Computed values

Sc6Ag5Ga (Cmmm) | DFT-r2SCAN | shortest Sc–Ga distance: 2.93 Å | shortest Sc–Ag distance: 2.94 Å
La2RbBr6 (C2/m, #12) | r2SCAN+rVV10 | splitting between the top valence band and the next same-spin band: 2.42 eV
Bi3O14P3 (C2, #5) | r2SCAN shifted to the HSE06 gap | refractive index for 589 nm light polarised at an angle of 5° to the a-axis: 1.82 | refractive index nb at 589 nm: 1.82 | index of refraction at 589 nm almost perpendicular to the ab-plane: 1.90
CuPbSF (P4/nmm, #129) | r2SCAN + SOC | r2SCAN band gap with spin-orbit coupling: 1.07 eV
CaMnO3 (calcium manganite) (Cmcm, #63) | r2SCAN+U shifted to the HSE06 gap | static index of refraction (electronic only): 2.60 | optical permittivity ε_opt: 6.74 | optical constant n at 589 nm: 2.95 | birefringence in the long-wavelength limit: 0.088 | Δn at 589 nm: 0.204 | energy at which direct absorption first reaches 1 per micrometre: 2.47 eV
SnAgMg2 (P4/mmm, #123) | DFT-r2SCAN | free-carrier plasma frequency: 8.48 eV | √⟨v_F²⟩: 13.2 ×10⁵ m/s | resistivity–mean free path product (ρλ): 9.58 ×10⁻¹⁶ Ω m² | smallest intraband plasma frequency: 8.19 eV | maximum plasma frequency: 8.62 eV | resistivity–mean free path product along the best axis: 9.40 ×10⁻¹⁶ Ω m²
VRhPdS4 (Imma, #74) | DFT-r2SCAN | average QTAIM atomic volume of Pd: 19.4 Å³ | average QTAIM atomic volume of Rh: 14.1 Å³ | average QTAIM atomic volume of V: 9.3 Å³ | average QTAIM atomic volume of S: 19.9 Å³
YCs2F5 (P4/mmm, #123) | DFT-r2SCAN | electron DOS mass mde: 0.57 m0 | effective density of states in the conduction band at 300 K: 1.1e+19 cm⁻³ | ΔE to next CB: 1.20 eV | hole effective mass: 29 m0 | density-of-states mass md* for holes: 28 m0 | valence band effective density of states Nv at 300 K: 3.7e+21 cm⁻³